At the r2SCAN meta-GGA level, trigonal InSb₃N₂As₂ [P3m1] shows a hole effective mass m_h* harmonically averaged over directions of 0.214 mₑ. At the TASK level, rhombohedral Ga₂Al₂BP₅ [R3m] shows a hole effective mass m_h* harmonically averaged over directions of 0.294 mₑ. At the r2SCAN meta-GGA level, RbLiZnSe2 [I-4m2] (remark: doubtful) shows a hole effective mass m_h* harmonically averaged over directions of 0.678 mₑ. According to LAK, NaLiSeO4 [F-43m] (remark: doubtful) has a hole effective mass m_h* harmonically averaged over directions of 2.257 mₑ. At the PBEsol+D3(BJ) level, trigonal Zn₃S₂Te [P3m1] shows a hole effective mass m_h* harmonically averaged over directions of 0.246 mₑ. At the r2SCAN+rVV10 level, monoclinic SnSeS₄ [P2/m] (remark: doubtful) shows a hole effective mass m_h* harmonically averaged over directions of 0.639 mₑ. According to DFT-LDA, MgWO4 [I41/a] (remark: doubtful) has a hole effective mass m_h* harmonically averaged over directions of 1.720 mₑ. At the vdW-DF-cx level, cubic calcium fluosilicate (CaSiF₆) [Fm3̄m] (remark: doubtful) shows a hole effective mass m_h* harmonically averaged over directions of 4.780 mₑ.